DFT results

r2SCAN with half a core hole predicts that an O atom (neighbours Zn at 1.88 Å (which has 4 O), Zn at 1.94 Å (4 O), Zn at 1.97 Å (4 O), Zn at 1.99 Å (4 O)) in amorphous In-Zn oxide (In:Zn = 1:3) (defect-free, quenched sample 6, 1 eV broadening, energy scale calibrated to ZnO's measured peak) (remark: not checked against measurements; a learned potential made the glass) has an O K-edge XAS cross section at the maximum of the sole peak of 1.53 Mb.

LAK with a full core hole on r2SCAN geometries predicts that an O atom (neighbours Zn at 1.97 Å (which has 3 O), Zn at 1.98 Å (4 O), Zn at 1.98 Å (3 O), Zn at 1.98 Å (4 O); 2.65 Å from the defect) at an O vacancy (charge 0; the missing O was bonded to 4 Zn; nearest metals Zn at 1.5 Å, Zn at 1.8 Å, Zn at 1.9 Å, Zn at 2.5 Å and Zn at 3.3 Å) in amorphous Ga-Zn mixed oxide with a molar Ga-to-Zn ratio of 1:5 (spectrum broadened by 1 eV, photon energies calibrated using the experimental ZnO peak) (remark: not checked against measurements; a learned potential made the glass) has an oxygen K-edge photoabsorption cross section at peak 1 of 3 of 0.87 Mb, an O K-edge XANES peak height (absolute cross section, 2nd of 3 peaks) of 0.98 Mb and a peak absorption cross section σ_peak at the oxygen K edge (3rd peak out of 3) of 0.52 Mb.

LAK with a full core hole on r2SCAN geometries gives an O atom (neighbours Ga at 1.87 Å (which has 4 O), Zn at 1.95 Å (4 O), Zn at 2.24 Å (5 O), In at 2.26 Å (6 O); 2.58 Å from the defect) at an O vacancy (charge +2; the missing O was bonded to 1 In, 1 Ga and 2 Zn; nearest metals Zn at 2.2 Å, Zn at 2.4 Å, Ga at 2.5 Å, In at 2.6 Å and Ga at 3.5 Å) in amorphous InGaZnO4 (1 eV broadening, energy scale calibrated to ZnO's measured peak) (remark: not checked against measurements; a learned potential made the glass) an oxygen K-edge photoabsorption cross section at peak 1 of 2 of 1.36 Mb and an O K-edge XANES peak height (absolute cross section, 2nd of 2 peaks) of 0.43 Mb.

r2SCAN with a full core hole gives an O atom (neighbours Zn at 1.86 Å (which has 4 O), In at 2.04 Å (6 O), In at 2.05 Å (5 O)) in non-crystalline In–Ga–Zn oxide with [In]:[Ga]:[Zn] = 4:2:3 (quenched structure 6, no defects, broadening of 1 eV, energy axis shifted so the ZnO peak matches experiment) (remark: not checked against measurements; a learned potential made the glass) an oxygen K-edge photoabsorption cross section at peak 1 of 4 of 1.12 Mb, an O K-edge XANES peak height (absolute cross section, 2nd of 4 peaks) of 0.76 Mb, a peak absorption cross section σ_peak at the oxygen K edge (3rd peak out of 4) of 0.80 Mb and an absolute height of the 4th of 4 oxygen K-edge XAS peaks of 0.46 Mb.

r2SCAN with half a core hole gives an O atom (neighbours Ga at 1.87 Å (which has 4 O), Ga at 1.88 Å (4 O), Ga at 1.91 Å (4 O)) in amorphous Ga-Zn mixed oxide with a molar Ga-to-Zn ratio of 1:2 (quenched structure 3, no defects, broadening of 1 eV, energy axis shifted so the ZnO peak matches experiment) (remark: not checked against measurements; a learned potential made the glass) an oxygen K-edge photoabsorption cross section at peak 1 of 2 of 1.62 Mb and an O K-edge XANES peak height (absolute cross section, 2nd of 2 peaks) of 0.38 Mb.

r2SCAN with half a core hole gives an O atom (neighbours Ga at 1.85 Å (which has 4 O), Ga at 1.91 Å (5 O), Ga at 1.96 Å (5 O); 2.31 Å from the defect) at an O vacancy (charge +2; the missing O was bonded to 4 Ga; nearest metals Ga at 2.1 Å, Ga at 2.2 Å, Ga at 2.3 Å, Ga at 2.5 Å and Ga at 3.4 Å) in amorphous Ga2O3 (1 eV broadening, energy scale calibrated to ZnO's measured peak) (remark: not checked against measurements; a learned potential made the glass) an oxygen K-edge photoabsorption cross section at peak 1 of 4 of 1.14 Mb, an O K-edge XANES peak height (absolute cross section, 2nd of 4 peaks) of 0.96 Mb, a peak absorption cross section σ_peak at the oxygen K edge (3rd peak out of 4) of 0.74 Mb and an absolute height of the 4th of 4 oxygen K-edge XAS peaks of 0.80 Mb.

r2SCAN with half a core hole predicts that an O atom (neighbours In at 2.10 Å (which has 5 O), In at 2.20 Å (5 O), In at 2.22 Å (6 O), In at 2.23 Å (6 O)) in a-In2O3 (quenched structure 7, no defects, broadening of 1 eV, energy axis shifted so the ZnO peak matches experiment) (remark: not checked against measurements; a learned potential made the glass) has an oxygen K-edge photoabsorption cross section at peak 1 of 3 of 0.84 Mb, an O K-edge XANES peak height (absolute cross section, 2nd of 3 peaks) of 1.25 Mb and a peak absorption cross section σ_peak at the oxygen K edge (3rd peak out of 3) of 0.63 Mb.

LAK with a full core hole on r2SCAN geometries predicts that an O atom (neighbours Ga at 1.92 Å (which has 5 O), In at 2.04 Å (5 O), In at 2.13 Å (5 O)) in amorphous In-Ga mixed oxide with a molar In-to-Ga ratio of 2:1 (quenched structure 3, no defects, broadening of 1 eV, energy axis shifted so the ZnO peak matches experiment) (remark: not checked against measurements; a learned potential made the glass) has an oxygen K-edge photoabsorption cross section at peak 1 of 5 of 0.58 Mb, an O K-edge XANES peak height (absolute cross section, 2nd of 5 peaks) of 0.77 Mb, a peak absorption cross section σ_peak at the oxygen K edge (3rd peak out of 5) of 0.75 Mb, an absolute height of the 4th of 5 oxygen K-edge XAS peaks of 0.68 Mb and an absolute height of the 5th of 5 oxygen K-edge XAS peaks of 0.48 Mb.

r2SCAN with half a core hole predicts that an O atom (neighbours Ga at 1.81 Å (which has 4 O), Zn at 1.96 Å (4 O), In at 2.02 Å (5 O)) in non-crystalline In–Ga–Zn oxide with [In]:[Ga]:[Zn] = 1:1:2 (quenched structure 8, no defects, broadening of 1 eV, energy axis shifted so the ZnO peak matches experiment) (remark: not checked against measurements; a learned potential made the glass) has an oxygen K-edge photoabsorption cross section at peak 1 of 2 of 0.59 Mb and an O K-edge XANES peak height (absolute cross section, 2nd of 2 peaks) of 1.09 Mb.

LAK with a full core hole on r2SCAN geometries predicts that an O atom (of a hydroxyl; neighbours Ga at 1.87 Å (which has 4 O), Ga at 1.91 Å (4 O); H at 1.009 Å; 1.01 Å from the defect) at interstitial H (charge +1; as a hydroxyl; nearest metals Ga at 2.4 Å, Ga at 2.5 Å, Ga at 2.5 Å, Zn at 3.0 Å and Ga at 3.1 Å) in amorphous Ga-Zn oxide (Ga:Zn = 5:1) (1 eV broadening, energy scale calibrated to ZnO's measured peak) (remark: not checked against measurements; a learned potential made the glass) has an O K-edge XAS cross section at the maximum of the sole peak of 1.68 Mb.

r2SCAN with a full core hole gives an O atom (neighbours In at 2.03 Å (which has 6 O), In at 2.07 Å (6 O), In at 2.13 Å (6 O)) in amorphous In-Zn oxide (In:Zn = 2:1) (defect-free, quenched sample 1, 1 eV broadening, energy scale calibrated to ZnO's measured peak) (remark: not checked against measurements; a learned potential made the glass) an oxygen K-edge photoabsorption cross section at peak 1 of 3 of 1.02 Mb, an O K-edge XANES peak height (absolute cross section, 2nd of 3 peaks) of 0.70 Mb and a peak absorption cross section σ_peak at the oxygen K edge (3rd peak out of 3) of 0.56 Mb.

r2SCAN with a full core hole gives an O atom (neighbours Ga at 1.84 Å (which has 4 O), Ga at 1.86 Å (4 O), Zn at 1.96 Å (4 O)) in amorphous Ga-Zn mixed oxide with a molar Ga-to-Zn ratio of 2:1 (quenched structure 5, no defects, broadening of 1 eV, energy axis shifted so the ZnO peak matches experiment) (remark: not checked against measurements; a learned potential made the glass) an oxygen K-edge photoabsorption cross section at peak 1 of 2 of 1.04 Mb and an O K-edge XANES peak height (absolute cross section, 2nd of 2 peaks) of 1.12 Mb.

LAK with a full core hole on r2SCAN geometries gives an O atom (neighbours Ga at 1.85 Å (which has 5 O), Ga at 2.02 Å (5 O), In at 2.09 Å (6 O)) in non-crystalline In–Ga–Zn oxide with [In]:[Ga]:[Zn] = 2:3:1 (quenched structure 2, no defects, broadening of 1 eV, energy axis shifted so the ZnO peak matches experiment) (remark: not checked against measurements; a learned potential made the glass) an oxygen K-edge photoabsorption cross section at peak 1 of 4 of 0.96 Mb, an O K-edge XANES peak height (absolute cross section, 2nd of 4 peaks) of 0.72 Mb, a peak absorption cross section σ_peak at the oxygen K edge (3rd peak out of 4) of 0.86 Mb and an absolute height of the 4th of 4 oxygen K-edge XAS peaks of 0.46 Mb.

r2SCAN with a full core hole gives an O atom (neighbours In at 2.08 Å (which has 5 O), In at 2.11 Å (6 O), In at 2.12 Å (6 O)) in amorphous In-Ga mixed oxide with a molar In-to-Ga ratio of 3:1 (quenched structure 5, no defects, broadening of 1 eV, energy axis shifted so the ZnO peak matches experiment) (remark: not checked against measurements; a learned potential made the glass) an oxygen K-edge photoabsorption cross section at peak 1 of 3 of 1.17 Mb, an O K-edge XANES peak height (absolute cross section, 2nd of 3 peaks) of 0.63 Mb and a peak absorption cross section σ_peak at the oxygen K edge (3rd peak out of 3) of 0.81 Mb.

r2SCAN with half a core hole predicts that the mean spectrum of 56 random O atoms in non-crystalline In–Ga–Zn oxide with [In]:[Ga]:[Zn] = 3:1:2 (non-defective, convolved with a 1 eV broadening function, energies calibrated using the peak observed for ZnO) (remark: not checked against measurements; a learned potential made the glass) has an oxygen K-edge photoabsorption cross section at peak 1 of 2 of 0.90 Mb and an O K-edge XANES peak height (absolute cross section, 2nd of 2 peaks) of 0.90 Mb.

r2SCAN with half a core hole predicts that an O atom (neighbours Ga at 1.90 Å (which has 4 O), Ga at 1.93 Å (4 O), Zn at 2.04 Å (4 O), In at 2.33 Å (5 O); 3.16 Å from the defect) at an O vacancy (charge 0; the missing O was bonded to 2 In and 2 Zn; nearest metals In at 1.5 Å, Zn at 1.8 Å, Zn at 2.2 Å, Ga at 3.0 Å and In at 3.1 Å) in non-crystalline In–Ga–Zn oxide with [In]:[Ga]:[Zn] = 1:1:4 (spectrum broadened by 1 eV, photon energies calibrated using the experimental ZnO peak) (remark: not checked against measurements; a learned potential made the glass) has an oxygen K-edge photoabsorption cross section at peak 1 of 2 of 1.05 Mb and an O K-edge XANES peak height (absolute cross section, 2nd of 2 peaks) of 1.08 Mb.